DFT results

| formula | case | theory | remark | decadic logarithm of the Eyring–Polanyi rate per bond in s⁻¹ at 80 °C in neat water | decadic logarithm of the Eyring–Polanyi rate per bond in s⁻¹ at 160 °C in neat water |
|---|---|---|---|---|---|
| aqueous reaction of water with the Ta2O5 model cluster TaO(OH)2-OTaO(OH)2 that breaks the Ta–O bond | hydrolytic cleavage in neat water with 2 additional explicit waters | r2SCAN-D4/SMD//B3LYP-D4 | this method missed its lab check; the change with temperature is unreliable; rough, as its top isn't a saddle; the metal has fewer neighbors than in many solids, so may react far more easily than its film; the metal may hold too few waters; ωB97M-V's barriers on metals are below measured ones; forms with a further bridge, which can be much lower, were left out | 5.3 | 6.8 |